Boltzmann equation in the hybrid HSE06, with Zn's mass set to 24.3 run on ZnP2N4 (space group I-4), temperature: 300, mass of: Zn, mass: 24.3 finished: average lattice thermal conductivity at 300 K from the Boltzmann transport equation (HSE06, mass of one element changed) = 56.59 W/m-K, lattice thermal conductivity along the most conductive direction at 300 K from the Boltzmann transport equation (HSE06, atomic mass of one element changed) = 71.24 W/m-K, lattice thermal conductivity along the least conductive direction at 300 K (BTE, HSE06, atomic mass of one element changed) = 49.26 W/m-K, lattice thermal conductivity anisotropy ratio κ_max/κ_min at 300 K (BTE, HSE06, one element's mass changed) = 1.45, isotopically pure κ_lat at 300 K (orientational average, phonon BTE, HSE06, mass substitution on one element) = 57.75 W/m-K, phonon ⟨Γ/ω⟩ at 300 K (HSE06, BTE, modified mass for one element) = 0.60 %
Boltzmann equation in the hybrid HSE06, with Ra's mass set to 137.3 run on RaSnF6 (space group R-3), temperature: 300, mass of: Ra, mass: 137.3 finished: average lattice thermal conductivity at 300 K from the Boltzmann transport equation (HSE06, mass of one element changed) = 1.22 W/m-K, lattice thermal conductivity along the most conductive direction at 300 K from the Boltzmann transport equation (HSE06, atomic mass of one element changed) = 1.38 W/m-K, lattice thermal conductivity along the least conductive direction at 300 K (BTE, HSE06, atomic mass of one element changed) = 1.14 W/m-K, lattice thermal conductivity anisotropy ratio κ_max/κ_min at 300 K (BTE, HSE06, one element's mass changed) = 1.21, isotopically pure κ_lat at 300 K (orientational average, phonon BTE, HSE06, mass substitution on one element) = 1.22 W/m-K, phonon ⟨Γ/ω⟩ at 300 K (HSE06, BTE, modified mass for one element) = 6.38 %
Boltzmann equation in the hybrid HSE06, with Rh's mass set to 27 run on MgRh2S4 (space group Fd-3m), temperature: 300, mass of: Rh, mass: 27.0 finished: average lattice thermal conductivity at 300 K from the Boltzmann transport equation (HSE06, mass of one element changed) = 30.22 W/m-K, lattice thermal conductivity along the most conductive direction at 300 K from the Boltzmann transport equation (HSE06, atomic mass of one element changed) = 30.22 W/m-K, lattice thermal conductivity along the least conductive direction at 300 K (BTE, HSE06, atomic mass of one element changed) = 30.22 W/m-K, lattice thermal conductivity anisotropy ratio κ_max/κ_min at 300 K (BTE, HSE06, one element's mass changed) = 1.00, isotopically pure κ_lat at 300 K (orientational average, phonon BTE, HSE06, mass substitution on one element) = 30.76 W/m-K, phonon ⟨Γ/ω⟩ at 300 K (HSE06, BTE, modified mass for one element) = 0.52 %
Boltzmann equation in the hybrid HSE06, with Y's mass set to 138.9 run on LaO4Y (space group Cm), temperature: 300, mass of: Y, mass: 138.9 finished: average lattice thermal conductivity at 300 K from the Boltzmann transport equation (HSE06, mass of one element changed) = 7.08 W/m-K, lattice thermal conductivity along the most conductive direction at 300 K from the Boltzmann transport equation (HSE06, atomic mass of one element changed) = 8.03 W/m-K, lattice thermal conductivity along the least conductive direction at 300 K (BTE, HSE06, atomic mass of one element changed) = 5.84 W/m-K, lattice thermal conductivity anisotropy ratio κ_max/κ_min at 300 K (BTE, HSE06, one element's mass changed) = 1.38, isotopically pure κ_lat at 300 K (orientational average, phonon BTE, HSE06, mass substitution on one element) = 7.08 W/m-K, phonon ⟨Γ/ω⟩ at 300 K (HSE06, BTE, modified mass for one element) = 2.16 %